Q: What does r²SCAN give for a Si substitutional on Al (Si_Al) (site 1 of 3) in rhombohedral Al3 Ga2 N5 (R3m, #160) (site fraction 1/21)?
A: The lattice parameter a is 3.125 angstrom, the unit-cell parameter c is 38.26 angstrom, the mean distance between the dopant and its 4 nearest neighbours is 1.785 angstrom and the ΔV/V (per-atom volumes) is -0.200 %.

Task: estimate the r²SCAN result for a Ca substitutional on Mg (Ca_Mg) in cubic Ba2 Bi1 Mg1 O6 (Fm-3m, #225) (site fraction 1/4).
Answer: lattice parameter a 8.431 angstrom, mean distance between the dopant and its 6 nearest neighbours 2.194 angstrom and ΔV/V (per-atom volumes) 3.168 %

Task: estimate the r²SCAN result for trigonal Al3 O2 Sc9 (P-3m1, #164).
Answer: lattice parameter a 6.219 angstrom and unit-cell parameter c 7.628 angstrom

Task: estimate the r²SCAN result for a Sn substitutional on Te (Sn_Te) in zinc-blende beryllium telluride (site fraction 1/27).
Answer: lattice parameter a 5.660 angstrom, mean distance between the dopant and its 4 nearest neighbours 2.510 angstrom and ΔV/V (per-atom volumes) 0.106 %

Task: estimate the r²SCAN result for an Au substitutional on Ta (Au_Ta) in trirutile Ta2VO6 (site fraction 1/8) (remark: not the ground state).
Answer: lattice parameter a 4.733 angstrom, unit-cell parameter c 9.267 angstrom, mean distance between the dopant and its 6 nearest neighbours 2.327 angstrom and ΔV/V (per-atom volumes) 0.047 %

Task: estimate the r²SCAN result for triclinic Cu4 In1 Pd7 (P-1, #2).
Answer: lattice parameter a 4.736 angstrom, lattice constant b 5.446 angstrom, unit-cell parameter c 7.187 angstrom, density 10.79 g/cm3, mean nearest-neighbor separation 2.633 angstrom and shortest interatomic distance 2.600 angstrom

Q: What does HSE give for monoclinic C1 O8 Rb3 V1 (Cm, #8)?
A: The lattice parameter a is 9.345 angstrom, the lattice constant b is 9.682 angstrom and the unit-cell parameter c is 5.903 angstrom.

Task: estimate the HSE result for monoclinic Li3 O4 Ru1 (P2/c, #13).
Answer: lattice parameter a 5.100 angstrom, lattice constant b 5.842 angstrom and unit-cell parameter c 5.070 angstrom

Task: estimate the r²SCAN result for a Mn substitutional on Ta (Mn_Ta) (6-fold site) in monoclinic C5 Si1 Ta4 Zr2 (Pm, #6) (site fraction 1/8).
Answer: lattice parameter a 5.634 angstrom, lattice constant b 3.200 angstrom, unit-cell parameter c 8.656 angstrom, mean distance between the dopant and its 6 nearest neighbours 2.356 angstrom and ΔV/V (per-atom volumes) 0.111 %

Task: estimate the r²SCAN result for a Zn substitutional on Pt (Zn_Pt) (site 2 of 3) in monoclinic Al1 Pt5 (C2/m, #12) (site fraction 1/30).
Answer: lattice parameter a 11.88 angstrom, lattice constant b 2.820 angstrom, unit-cell parameter c 5.547 angstrom, mean distance between the dopant and its 12 nearest neighbours 2.771 angstrom and ΔV/V (per-atom volumes) -0.121 %

Task: estimate the HSE result for Bi substituting for Se (site 2 of 3) in SrPSe3 (P21/c) (1 in 24).
Answer: lattice parameter a 7.172 angstrom, lattice constant b 7.911 angstrom, unit-cell parameter c 11.97 angstrom, avg. dopant–NN distance 2.661 angstrom and ΔV/V (per-atom volumes) 1.293 %

Q: What does GGA-PBEsol give for Fe5As (Cmmm)?
A: The lattice parameter a is 2.909 angstrom, the lattice constant b is 11.85 angstrom, the unit-cell parameter c is 3.894 angstrom, the density is 8.763 g/cm3, the mean nearest-neighbor separation is 2.426 angstrom and the shortest interatomic distance is 2.422 angstrom.

Task: estimate the r²SCAN result for a Cu substitutional on Mg (Cu_Mg) in AlB2-type magnesium diboride (P6/mmm, #191) (doped with 12.5% copper).
Answer: lattice parameter a 3.056 angstrom, unit-cell parameter c 3.482 angstrom, mean distance between the dopant and its 12 nearest neighbours 2.468 angstrom and ΔV/V (per-atom volumes) -1.606 %

Q: What does r²SCAN give for Ag3ZnIn8 (Pm-3m)?
A: The lattice parameter a is 6.578 angstrom, the density is 7.628 g/cm3, the mean nearest-neighbor separation is 2.833 angstrom and the shortest interatomic distance is 2.825 angstrom.

Q: What does r²SCAN give for a Hf substitutional on Ti (Hf_Ti) in tetragonal Al4 Cu1 Ti1 (I4/mmm, #139) (site fraction 1/4)?
A: The lattice parameter a is 6.423 angstrom, the unit-cell parameter c is 5.506 angstrom, the mean distance between the dopant and its 10 nearest neighbours is 2.721 angstrom and the ΔV/V (per-atom volumes) is 2.563 %.

Task: estimate the r²SCAN result for rhombohedral Al4 As7 Ga4 P1 (R3, #146).
Answer: lattice parameter a 9.799 angstrom and unit-cell parameter c 12.01 angstrom

Q: What does r²SCAN give for Cd substituting for Zn in ZnIn2SiO6 (R-3) (1 in 4)?
A: The lattice parameter a is 5.318 angstrom, the unit-cell parameter c is 13.08 angstrom, the mean distance between the dopant and its 6 nearest neighbours is 2.238 angstrom and the ΔV/V (per-atom volumes) is 2.633 %.

Q: What does r²SCAN give for a Ga substitutional on Al (Ga_Al) (next to 9 Al and 3 Mo) in rhombohedral Al5 Mo1 (R-3c, #167) (site fraction 1/40)?
A: The lattice parameter a is 4.908 angstrom, the unit-cell parameter c is 26.17 angstrom, the mean distance between the dopant and its 12 nearest neighbours is 2.788 angstrom and the ΔV/V (per-atom volumes) is 0.025 %.

Q: What does r²SCAN give for a Sb substitutional on Te (Sb_Te) in cubic Cd3 Mg1 Te4 (P-43m, #215) (site fraction 1/16)?
A: The lattice parameter a is 6.532 angstrom, the mean distance between the dopant and its 4 nearest neighbours is 2.773 angstrom and the ΔV/V (per-atom volumes) is -0.069 %.

Q: What does r²SCAN give for rhombohedral Al2 Cd1 O6 Sn1 (R3, #146)?
A: The lattice parameter a is 5.141 angstrom and the unit-cell parameter c is 13.44 angstrom.

Q: What does r²SCAN give for tetragonal Ge2 Si5 (I-4m2, #119)?
A: The lattice parameter a is 3.895 angstrom and the unit-cell parameter c is 38.46 angstrom.

Task: estimate the r²SCAN result for a Sn substitutional on Zn (Sn_Zn) (next to 1 Co, 2 Mg and 9 Zn) in triclinic Co1 Mg1 Zn11 (P-1, #2) (site fraction 1/22).
Answer: lattice parameter a 5.097 angstrom, lattice constant b 6.659 angstrom, unit-cell parameter c 6.971 angstrom, mean distance between the dopant and its 12 nearest neighbours 2.927 angstrom and ΔV/V (per-atom volumes) 3.885 %

Q: What does r²SCAN give for MgCdZn6O8 (P3m1)?
A: The lattice parameter a is 6.573 angstrom and the unit-cell parameter c is 5.261 angstrom.

Task: estimate the r²SCAN result for triclinic Cd4 Hg1 Se1 Te4 (P1, #1).
Answer: lattice parameter a 4.582 angstrom, lattice constant b 6.461 angstrom and unit-cell parameter c 12.12 angstrom

Q: What does GGA-PBEsol give for a Re substitutional on Li (Re_Li) in ferroelectric lithium metatantalate (R3c, #161) (site fraction 1/8)?
A: The lattice parameter a is 5.071 angstrom, the unit-cell parameter c is 14.07 angstrom, the mean distance between the dopant and its 6 nearest neighbours is 2.105 angstrom and the ΔV/V (per-atom volumes) is -0.502 %.

Task: estimate the GGA-PBEsol result for a Zr substitutional on La (Zr_La) in triclinic As2 Au3 La1 (P-1, #2) (site fraction 1/4).
Answer: lattice parameter a 4.328 angstrom, lattice constant b 7.618 angstrom, unit-cell parameter c 8.352 angstrom, mean distance between the dopant and its 12 nearest neighbours 3.092 angstrom and ΔV/V (per-atom volumes) -2.122 %

Q: What does r²SCAN give for Na2HgF4 (C2/m)?
A: The lattice parameter a is 12.20 angstrom, the lattice constant b is 3.351 angstrom, the unit-cell parameter c is 5.663 angstrom, the density is 5.186 g/cm3, the mean nearest-neighbor separation is 2.194 angstrom and the lattice angle β of the conventional cell is 116.9 deg.

Q: What does r²SCAN give for TiCoSi (P-62m)?
A: The lattice parameter a is 5.974 angstrom and the unit-cell parameter c is 3.704 angstrom.

Q: What does r²SCAN give for a Ca substitutional on Mo (Ca_Mo) in monoclinic barium molybdate(VI) (BaMoO4) (C2/c, #15) (site fraction 1/4)?
A: The lattice parameter a is 8.199 angstrom, the lattice constant b is 12.74 angstrom, the unit-cell parameter c is 5.919 angstrom, the mean distance between the dopant and its 4 nearest neighbours is 2.272 angstrom and the ΔV/V (per-atom volumes) is 2.411 %.

Task: estimate the GGA-PBEsol result for a (100) film of Au4 Ga1 Hf1 (~7 Å thick ({110} of the parent tetragonal lattice)).
Answer: lattice parameter a 4.892 angstrom, lattice constant b 8.654 angstrom, mean nearest-neighbor separation 2.806 angstrom and distance between the outermost atomic planes 4.983 angstrom

Q: What does r²SCAN give for a Pd substitutional on Ag (Pd_Ag) (site 4 of 4) in monoclinic Ag4 Cd1 Ge2 S7 (Cc, #9) (site fraction 1/8)?
A: The lattice parameter a is 17.38 angstrom, the lattice constant b is 6.797 angstrom, the unit-cell parameter c is 10.63 angstrom, the mean distance between the dopant and its 4 nearest neighbours is 2.533 angstrom and the ΔV/V (per-atom volumes) is -1.220 %.

Task: estimate the r²SCAN result for a Cl substitutional on O (Cl_O) (site 2 of 2) in a sheet of Br2 Co1 O3 Sb2 (site fraction 1/12) (remark: not the ground state).
Answer: lattice parameter a 5.448 angstrom, lattice constant b 8.334 angstrom, distance between the outermost atomic planes 6.058 angstrom, mean distance between the dopant and its 3 nearest neighbours 2.561 angstrom and change in the in-plane area per atom 6.116 %